Computed values

With HSE06 (partly with r2SCAN force constants) + T-matrix and Boltzmann transport, we obtain for a Sr_Zn center in rhombohedral ZnInGaO4 (IGZO) in R3m (modeled as ordered, uncharged defects at 1E20/cm³) (remark: the same calculation in r2SCAN missed its lab check; the real, disordered material conducts heat much less well) a mean phonon-defect scattering rate from the mass change alone (0.5 THz) of 0.00059 ns⁻¹, a mean phonon-defect scattering rate from the mass change alone (1 THz) of 0.011 ns⁻¹, a mean phonon-defect scattering rate from the mass change alone (1.5 THz) of 0.068 ns⁻¹, a mean phonon-defect scattering rate from the mass change alone (2 THz) of 0.29 ns⁻¹, a mean phonon-defect scattering rate from the mass change alone (3 THz) of 3.8 ns⁻¹ and a mean phonon-defect scattering rate from the mass change alone (4 THz) of 14 ns⁻¹.